DFT results

compound; symmetry; system; method; remark; result
Mg4LaCu; P-62m; Sn substituting for Mg (Sn(Mg)) (next to 2 Cu, 2 La and 8 Mg), sublattice concentration 1/24; hybrid DFT (HSE06); doubtful; substitution energy -1.22 eV
Sr4SbAsBr2; I-4m2; -; hybrid DFT (HSE06); -; "density 4.188 g/cm³; mean distance to the nearest neighbour 3.150 Å; lattice constant a 6.418 Å; lattice constant c 13.61 Å; mean distance from Sb to its 6 nearest neighbours 3.235 Å; mean distance from As to its 6 nearest neighbours 3.153 Å"
Hf2VN2; C2/m; -; DFT (r2SCAN); -; volume 12.5 Å³/atom
Ba3SiCl2; Immm; neutral Si vacancy defect (Vac(Si)), 30-atom cell, chemical potentials of the pure elements; DFT-PBEsol; -; formation energy 0.92 eV